Calculated properties

transition-state theory on HSE06-D3(BJ)//r²SCAN+rVV10 predicts that the reaction C3H9OSi* + H* → C3H10OSi at a full inhibitor layer of (dimethylamino)trimethylsilane (bound by SiMe3(NMe2) + H* → SiC3H9* + C2H7N; 2.5 per nm²) on α-cristobalite SiO2(101) surface with a single-silanol density of 4.9 nm⁻² (1.63 nm² of surface per supercell) (remark: r2SCAN+rVV10 missed its lab check on layers' densities and losses; no saddle was found) has a common logarithm of the net per-site reaction rate in s⁻¹ at 150 °C, competition from other reactions ignored of -44.3, a common logarithm of the net per-site reaction rate in s⁻¹ at 250 °C, competition from other reactions ignored of -32.3, a common logarithm of the net per-site reaction rate in s⁻¹ at 350 °C, competition from other reactions ignored of -24.2 and a common logarithm of the net per-site reaction rate in s⁻¹ at 450 °C, competition from other reactions ignored of -18.4. HSE06 on r²SCAN+rVV10 geometries gives the 180° domain wall on (10-10) in wurtzite LiI (the zigzag inversion boundary IDB*, at -3% biaxial strain across the polar axis) (remark: not checked against measurements; small changes of the gap are unreliable) a calculated band-gap energy (of a single domain, on the supercell's k-mesh) of 5.4 eV, a calculated band-gap energy (with the walls, on the supercell's k-mesh) of 5.4 eV, a valence band edge relative to the single-domain value of 0.02 eV and a conduction band edge energy referenced to the single-domain conduction band edge of 0.01 eV.